Calculated properties

DFT-HSE06 predicts that SrMnF₆ (P3̄1c, no. 163) has a calculated Eg (direct) of 5.69 eV.